Ca3Ag3P2As (P-6) by PBE+D3 => computed band-gap energy 0.0 eV
Al2AsSb (R3m) by GW (G0W0 from PBE) => computed band-gap energy 1.2 eV
Al3As2Sb (P3m1) by DFT-PBEsol => lowest optical-branch frequency at the BZ center (negative for an imaginary mode) 50.21 cm⁻¹
Bi2S3, sheet, -1% in-plane biaxial strain by PBEsol+D3(BJ) => E_strain 1.462 meV per atom, mean in-plane 2D stress (positive = tensile) -0.684 N/m
HgZnSiS4 (I-4) by PET-OMAD-S (machine-learned potential) => isotropic shear modulus μ (Hill approximation) 20.23 GPa, E_VRH 51.75 GPa, C11 56.43 GPa, C12 23.09 GPa, C13 34.47 GPa, C33 57.20 GPa
SiGe (P3m1) by HSEsol => computed smallest valence-to-conduction band gap at the same k-point 1.497 eV
In2Ga3AlAs6 (P3m1) by DFT-PBE => formation energy per atom -0.3 eV/atom
WN (P63mc), -2.4% biaxial strain in the (0001) plane by DFT-PBEsol (remark: without LO-TO splitting) => highest Γ-point phonon frequency 750 cm⁻¹
TiHf2NbO8 (Pmmm) by PET-OMat-S (machine-learned potential) => isotropic shear modulus μ (Hill approximation) 91.70 GPa, E_VRH 240.5 GPa, Hill-averaged Poisson ratio 0.311, vL (polycrystal) 6.848 km s⁻¹, polycrystalline transverse sound velocity 3.585 km s⁻¹, θD from elastic constants 519.5 K
MoMn5Ir2 (Amm2), (010) plane strained biaxially by -0.8% by BLYP => electronic DOS in a window of about ±0.2 eV centered on the Fermi energy 1.142 states/eV per atom
SnSi3O8 (C2/m), (010) plane strained biaxially by -3%, remaining dimensions unchanged by PET-OMat-S (machine-learned potential) => E_strain 28.37 meV per atom, average in-plane normal stress (+ tensile, − compressive) -18.25 GPa
TaNbNi6 (Pmm2) by SevenNet-l3i5 (machine-learned potential) => lowest optical-branch frequency at the BZ center (negative for an imaginary mode) 105.1 cm⁻¹